Simulation summary

[harmonic transition-state theory on r²SCAN+rVV10//rev-vdW-DF2] elementary step IrCl(CO)₃* + B* ⟶ Ir(CO)₃* + BCl* on B-precovered Ir(111) at 21.3 B per nm², simulation cell of 1.03 nm² in the surface plane (remark: the same calculation in rev-vdW-DF2 missed its lab check on clean surfaces' barriers; the surface itself rearranges; an adsorbed state may be short-lived; the search may have missed a lower arrangement of the layer; may be too fast, as any rise to the separated fragments isn't counted): log10 of the forward rate constant in s⁻¹ (200 °C, per site at unit coverages) = 2.5, log10 of the forward rate constant in s⁻¹ (300 °C, per site at unit coverages) = 4.7, log10 of the forward rate constant in s⁻¹ (400 °C, per site at unit coverages) = 6.2
[LAK on r²SCAN geometries] amorphous In-Ga-Zn oxide (In:Ga:Zn = 2:3:1), Ga atom (bonded to 4 O; 3.98 Å from the defect) at an O vacancy (charge 0; the missing O was bonded to 1 In and 2 Ga; nearest metals Ga at 1.5 Å, In at 1.9 Å, Ga at 2.4 Å, Ga at 3.3 Å and Ga at 3.7 Å) (remark: such values missed their lab check; a learned potential made the glass): quadrupole coupling C_Q of ⁷¹Ga = 27.1 MHz
[r²SCAN+rVV10] α-quartz SiO₂(0001) covered with geminal silanols at a density of 9.7 nm⁻², band of the O-H stretch of hydrogen-bonded OH bonded to Si (the higher in wavenumber of 2 such; 2 modes per cell) at the reacting site before the step O-H* + HfCl4 → O-HfCl3* + HCl, lateral cell size 1.4 nm² (remark: such values missed their lab check in r2SCAN+rVV10; rough for a hydrogen-bonded group): anharmonic wavenumber (Morse estimate) = 3349 cm-1
[HSE06 on r²SCAN geometries] a-InZnO (In:Zn = 2:1), Zn atom (bonded to 4 O; 2.49 Å from the defect) at interstitial H (charge -1; as a hydroxyl; nearest metals In at 2.5 Å, Zn at 2.5 Å, In at 2.6 Å, In at 2.7 Å and In at 3.0 Å) (remark: such values missed their lab check; a learned potential made the glass; it may ionize in a larger cell; metals trap two of the electrons, and in HSE06 such forms are almost never as stable as charge +1): quadrupole coupling C_Q of ⁶⁷Zn = 14.7 MHz
[TASK on r²SCAN geometries] zirconium-doped Ga₂O₃ in the α (R-3c) phase (Zr on 3.12% of Ga sites, 1.3×10²¹ Zr atoms per cm³), without spin-orbit coupling, periodic arrangement of neutral dopant atoms, undoped bulk r2SCAN cell dimensions (remark: not checked against measurements): Fermi level above the conduction band edge (undoped host with as many electrons in rigid bands) = 1.208 eV, density of states at the Fermi level (undoped host with as many electrons in rigid bands) = 2e+21 per eV per cm³
[r²SCAN+rVV10 + transition-state theory with a kT/h prefactor] an S vacancy near the interface of amorphous SiO2 on monolayer MoS2, 1.5 Å into the monolayer MoS2 from interface 2, total charge +1, reaction: H in the S vacancy → the vacancy + H on a nearby anion (remark: one path at one site in one model; may include a change elsewhere in the stack; not checked against measurements): log10 of the zero-point-corrected forward rate per second (at 125 °C) = -8.4, log10 of the zero-point-corrected forward rate per second (at 400 °C) = 0.5, log10 of the zero-point-corrected reverse rate per second (at 125 °C) = 1.8, log10 of the zero-point-corrected reverse rate per second (at 400 °C) = 6.5
[CCSD(T)//ωB97X-D3(BJ)] the gas-phase insertion SiCl4 + SiHCl → SiHCl2SiCl3 (remark: the same calculation in ωB97M-V missed its lab check on activation energies): activation enthalpy at 298 K (from separated reactants, singlet path) = 25.7 kJ/mol
[r²SCAN-D4//ωB97X-D3(BJ)] gas-phase dissociative ionization e⁻ + Ti(CH2tBu)Cl3 → Ti(CH2tBu)Cl2 + Cl⁺ + 2 e⁻ (remark: not checked against measurements): thermochemical threshold energy at 0 K = 17.56 eV
[TASK on r²SCAN geometries] Mn-doped Si₃Ge (P-4m2, 6.25% of Ge sites substituted, 7.5×10²⁰ cm⁻³), ordered alloy, periodic dopants in charge state q = 0, undoped lattice parameters from r2SCAN, w/o SOC (remark: not checked against measurements; its carriers are neither clearly free nor bound): energy of the conduction valley at 0.33 of the way from Γ to Z relative to the band edge (undoped host) = 0.254 eV, change on doping in the energy of the conduction valley at 0.33 of the way from Γ to Z relative to the band edge = -0.059 eV
[ωB97M-V/SMD//B3LYP-D4] first transition state in the aqueous cleavage of the Si-O bond of Si(CH2CH2CF3)(CH3)2-OSiH3 (a cluster model of a silylated oxide or low-k film) by F⁻, 3 further explicit waters, etchant at 1 mol/L, associative path; at this point: Si-F forms: Si-O Wiberg bond order (bond to the leaving group) = 0.56, intrinsic atomic orbital charge on the central Si = 1.54 e, intrinsic atomic orbital charge on the leaving O = -1.01 e, Si-F Wiberg bond order (forming bond) = 0.17
[r2SCAN meta-GGA] Zn_Hf point defect close to the interface of amorphous HfO₂ on amorphous InGaZn₄O₇, d = 2.5 Å from interface 1 into a-HfO₂, local coordination 7 × O (remark: one site in one model; involves a charge at which the stack's own anions bond to each other; not converged with the cell's size; the same calculation in HSE06 missed its lab check): effective correlation energy U (charge +1) = -0.77 eV
[r²SCAN with a full core hole] a-InGaO (In:Ga = 1:2), O atom (neighbours Ga at 1.86 Å (which has 4 O), Ga at 1.93 Å (4 O), Ga at 2.00 Å (5 O)), pristine, quenched model 6, 1 eV broadening, energies calibrated against the measured ZnO peak (remark: not checked against measurements; a learned potential made the glass): peak cross-section of the O K-edge absorption (1st of 3 peaks) = 1.50 Mb, peak cross-section of the O K-edge absorption (2nd of 3 peaks) = 0.86 Mb, peak cross-section of the O K-edge absorption (3rd of 3 peaks) = 0.55 Mb
[rev-vdW-DF2] Ni(iPr-amd)2* → Ni(CH₃CH(CH₂)NC(CH₃)NCH(CH₃)CH₃)(iPr-amd)* + H* on Al/Ni-terminated NiAl(110) in the presence of 1.8 preadsorbed CH₃CH(CH₂)CH₃ per nm², 1.64 nm² cell, iPr-amd: N,N'-diisopropylacetamidinate: C-H distance in the transition state (breaking bond) = 1.58 Å, magnitude of the transition state's imaginary frequency (rigid slab) = 1049 cm-1, net Bader charge on the adsorbate in the transition state = -1.05 e, zero-point correction to the forward barrier = -0.16 eV
[r2SCAN meta-GGA] a-InGaO (In:Ga = 3:1), Ga atom (bonded to 4 O; 2.73 Å from the defect) at interstitial H (charge -1; as a hydroxyl; nearest metals Ga at 2.7 Å, Ga at 2.7 Å, In at 2.8 Å, In at 2.8 Å and Ga at 3.2 Å) (remark: such values missed their lab check; a learned potential made the glass; metals trap two of the electrons, and in HSE06 such forms are almost never as stable as charge +1; includes a lasting rearrangement of the glass): quadrupole coupling C_Q of ⁷¹Ga = -12.5 MHz, field-gradient asymmetry η = 0.45
[HSE06 on r²SCAN geometries] a-InZnO (In:Zn = 5:1), In atom (bonded to 6 O; 2.57 Å from the defect) at interstitial H (charge +1; as a hydroxyl; nearest metals In at 2.6 Å, In at 2.6 Å, In at 2.6 Å, In at 2.8 Å and In at 3.4 Å) (remark: such values missed their lab check, which had only other elements; a learned potential made the glass): quadrupole coupling C_Q of ¹¹⁵In = 109 MHz
[HSE06 on r²SCAN geometries] amorphous oxide with a metal composition of In:Ga:Zn = 1:4:1, In atom (bonded to 5 O; 3.87 Å from the defect) at an O vacancy (charge 0; the missing O was bonded to 3 Ga; nearest metals Ga at 1.4 Å, Ga at 1.7 Å, Ga at 2.4 Å, Ga at 3.5 Å and In at 3.6 Å) (remark: such values missed their lab check, which had only other elements; a learned potential made the glass): quadrupole coupling C_Q of ¹¹⁵In = 128 MHz
[HSE06 ΔSCF on r²SCAN geometries] amorphous In-Zn oxide (In:Zn = 1:1), O atom (neighbours Zn at 1.93 Å (which has 4 O), In at 2.03 Å (4 O), Zn at 2.05 Å (5 O), Zn at 2.08 Å (4 O); 2.42 Å from the defect) at an O vacancy (charge +2; the missing O was bonded to 2 In and 2 Zn; nearest metals In at 2.4 Å, In at 2.7 Å, Zn at 2.7 Å, Zn at 2.7 Å and Zn at 2.7 Å) (remark: not checked against measurements; a learned potential made the glass; without the cell's charged background, about 0.2 eV higher per unit of positive charge): core-level O 1s binding-energy shift (relative to its element's mean in the defect-free film) = 0.74 eV
[CCSD(T) with measured sublimation enthalpies] reaction 1/2 [Cu(Me-amd)]2(g) + 1/2 B2H6(g) → Cu(s) + BH2N(C(CH3)(NCH3))(CH3)(g) + 1/2 H2(g), Me-amd: N,N'-dimethylacetamidinate: reaction enthalpy at 298 K = -0.64 eV
[DFT (PBEsol)] bare (110) facet of InP, band of the C-H stretch of CH3 bonded to N (the higher in wavenumber of 2 such; one mode per cell) at the reacting site after the step SiMe3(NMe2) → SiMe3* + NMe2*, lateral cell size 1.5 nm² (remark: not checked against measurements; the product may have lower forms): infrared intensity (per cell, field normal to the surface) = 21 km/mol
[optB86b-vdW on r²SCAN geometries] niobium diboride [P6/mmm, no. 191], Zn interstitial migration (remark: not checked against measurements): migration barrier (in all three dimensions) = 3.26 eV, solution energy at the highest saddle (against bulk Zn) = 10.61 eV, energy of the true interstitial above the lowest form, where it takes a host atom's site = 3.11 eV, migration barrier as a true interstitial, never resting on a host atom's site = 0.14 eV
[r²SCAN on HSE06 geometries] cubic indium sesquioxide, vacancy–N complex (VIn–NO), 0 charge state, total spin 1, In site with 6 bonds to O averaging 2.19 Å, approximate point group C1: net spin on all the In atoms = 0.09 electrons, net spin on all the N atoms = 1.19 electrons, net spin on all the O atoms = 0.73 electrons
[r²SCAN+rVV10] a free-standing (100) film of 6 cation layers cut from polar orthorhombic (Pca21) Hf0.5Zr0.5O2, polar axis c, Hf and Zr in alternate planes, 1×2 cell, bare, doped with 1 Ta for Hf and 1 N for O per 51 Å² cell, dopants in the middle layers (remark: not checked against measurements; the doped film is only metastable; its sign can depend on which middle layer the dopants took): change on doping in the vacuum-level step (face with the higher vacuum level before doping minus face with the lower vacuum level before doping) = -0.10 eV
[rev-vdW-DF2//r²SCAN+rVV10] bixbyite-structure Y₂O₃(111) slab, originally clean, partially S-exchanged (1.5 O per nm² replaced), lateral cell area of 1.94 nm²: shift of the vacuum level from the unmodified surface (against the potential deep in the slab) = 0.91 eV
[r²SCAN molecular dynamics] GaP [F-43m], recoiling P atom, bonded to 4 Ga, 144-atom cell at 0 K, kicked about 3° off [100], 52° from pointing at a bonded neighbour, on a line that passes 1.8 Å from the Ga atom 4.2 Å ahead, one trajectory after a recoil of 13.1 eV: distance of the struck atom from its site (at 3.76 fs) = 0.34 Å, distance of the struck atom from its site (at 5.04 fs) = 0.45 Å, distance of the struck atom from its site (at 7.69 fs) = 0.67 Å, distance of the struck atom from its site (at 12.04 fs) = 1.00 Å, distance of the struck atom from its site (at 17.01 fs) = 1.33 Å, distance of the struck atom from its site (at 26.73 fs) = 1.88 Å